a free-standing (101) film of 5 cation layers cut from polar orthorhombic (Pca21) HfO2, polar axis c, bare | r2SCAN+rVV10 (remark: not checked against measurements; includes the effect of the field from its faces' net charge; it may have no barrier to the lower form; only metastable) | energy above the lowest structure found for this film 29 meV per cation